First-principles data

YbPtSi in Pnma by r2SCAN meta-GGA → 44 component of the elastic stiffness tensor in Voigt notation 72.1 GPa, 55 component of the elastic stiffness tensor in Voigt notation 46.6 GPa, 66 component of the elastic stiffness tensor in Voigt notation 41.0 GPa
CN3O6Rb in No. 14 by HSE06 hybrid DFT → theoretical band gap 3.6 eV
CaGe2LaPd in No. 12 by r2SCAN meta-GGA → average volume of calcium atoms by Bader partitioning 14.9 Å3, average volume of lanthanum atoms by Bader partitioning 22.8 Å3, average volume of palladium atoms by Bader partitioning 24.6 Å3, average volume of germanium atoms by Bader partitioning 28.1 Å3
AuCuMg4Rh2 in No. 166 by r2SCAN meta-GGA → energy width ΔE of the hyperbolic window 0.00 eV, average interband ε₂ between 800 and 2500 nm 22
Na3AmCl6 in R3 by r2SCAN+rVV10 → magnitude of the Am spin magnetic moment with spin-orbit coupling 5.55 μ_B, spin contribution to the total magnetic moment with SOC 5.84 μB per formula unit
Ca2Cl8PuTl in No. 10 by r2SCAN+rVV10 shifted to the HSE06 gap → refractive index at 589 nm at 9° to the c axis 1.71, refractive index (589 nm, nearly ⊥ bc plane) 1.73, refractive index nb at 589 nm 1.74
CuFe4Rh5 in No. 123 by r2SCAN meta-GGA → EFG tensor eigenvalue Vzz for Cu 1.29 ×10²¹ V/m², EFG asymmetry parameter η at the Cu site 0.00, modulus of the copper nuclear quadrupole coupling e²Qq/h 6.88 MHz, highest pure quadrupole resonance frequency of copper 3.44 MHz
Au2BiPd9 in No. 123 by r2SCAN meta-GGA → real part of the dielectric function at 633 nm -10, Im(ε) at 633 nm 19
ErCr6Ge6 in Amm2 by r2SCAN meta-GGA (remark: 4f moments left out) → log-log slope of magnetic moment versus volume 1.67, bulk modulus under hydrostatic loading 81.9 GPa
MgRh3Ge7 in R-3c by r2SCAN meta-GGA → free-carrier plasma frequency 2.81 eV, rms electron group velocity at EF 4.74 ×10⁵ m/s, product of electrical resistivity ρ and carrier mean free path λ 30.8 ×10⁻¹⁶ Ω m², ωp,min 2.06 eV, maximum plasma frequency 3.12 eV, figure of merit ρλ along the optimal transport axis 25.7 ×10⁻¹⁶ Ω m²
BaGe4Sr in No. 71 by r2SCAN meta-GGA → absorptive part of the interband relative permittivity at 3 eV 12, absorptive part of the interband relative permittivity at 5 eV 6.9
Ag6Se2S in C2/c by r2SCAN meta-GGA (remark: elastically unstable) → 44 component of the elastic stiffness tensor in Voigt notation -2.0 GPa, 55 component of the elastic stiffness tensor in Voigt notation 11.5 GPa, 66 component of the elastic stiffness tensor in Voigt notation -0.6 GPa, 15 component of the elastic stiffness tensor in Voigt notation -8.8 GPa, 25 component of the elastic stiffness tensor in Voigt notation -3.0 GPa, 35 component of the elastic stiffness tensor in Voigt notation -6.5 GPa
Pd2Sb2Sr in No. 11, 121Sb Mössbauer spectrum by r2SCAN meta-GGA → average isomer shift relative to InSb 0.23 mm/s
As4Cu4Sr3 in No. 164 by r2SCAN meta-GGA → average interband ε₂ between 800 and 2500 nm 8.2
AuBiS2 in No. 1 by r2SCAN+rVV10 → nearest-neighbour bond length d(Au–S) 2.30 Å, nearest-neighbour bond length d(Bi–S) 2.58 Å
Bi3Sb2TeY6 in No. 12 by r2SCAN+rVV10 → average volume per atom 30 Å3/atom
AuV in No. 12 by r2SCAN meta-GGA → free-carrier plasma frequency 4.32 eV, rms electron group velocity at EF 4.33 ×10⁵ m/s, product of electrical resistivity ρ and carrier mean free path λ 13.2 ×10⁻¹⁶ Ω m², ωp,min 3.36 eV, maximum plasma frequency 4.88 eV, figure of merit ρλ along the optimal transport axis 11.0 ×10⁻¹⁶ Ω m²
MgPd4V in No. 123 by r2SCAN meta-GGA → resistivity × MFP, worst axis 28.1 ×10⁻¹⁶ Ω m²
zeta-Nb2O5 by r2SCAN meta-GGA → ratio of bulk modulus to shear modulus 1.92, longitudinal sound velocity vL 6.29 km s⁻¹, transverse acoustic velocity 3.49 km s⁻¹, average speed of sound 3.88 km s⁻¹, Debye temperature θD 504 K, glass limit of κ_lat 1.4 W/(m K)
Ag4Ca3Y in No. 123 by r2SCAN meta-GGA → energy width ΔE of the hyperbolic window 0.00 eV, average interband ε₂ between 800 and 2500 nm 15
Cs4KCd3F12 in Im-3m by r2SCAN meta-GGA → free-carrier plasma frequency 0.75 eV, rms electron group velocity at EF 1.14 ×10⁵ m/s, product of electrical resistivity ρ and carrier mean free path λ 109 ×10⁻¹⁶ Ω m², charge-current spin polarization Pj -100 %
Cu4LaRh2 in No. 139 by r2SCAN meta-GGA → Cu 3d PDOS per atom integrated over occupied states 9.7, band center ε_3d − EF of occupied Cu states -2.99 eV
clinopyroxene CaMnO6Si2 by r2SCAN+U → modulus of the manganese nuclear quadrupole coupling e²Qq/h 11.7 MHz, highest pure quadrupole resonance frequency of manganese 3.50 MHz, EFG tensor eigenvalue Vzz for Si -4.56 ×10²¹ V/m², EFG asymmetry parameter η at the Si site 0.49
CuLa2O6Pt in No. 14 by r2SCAN meta-GGA → nearest-neighbour bond length d(Cu–O) 1.95 Å, nearest-neighbour bond length d(Pt–O) 2.03 Å, nearest-neighbour bond length d(La–O) 2.42 Å